Computed values

## rutile SnO2 (#136)
GGA-PBEsol results
energy relative to the P6222 structure: -483.2 meV/atom

## trigonal TiO2 (#152)
Buckingham (force field) results
energy relative to the P6222 structure: 0.00 meV/atom

## WSi2 (P6/mmm)
PET-OMAD-S (machine-learned potential) results
energy relative to the P6222 structure: 639.2 meV/atom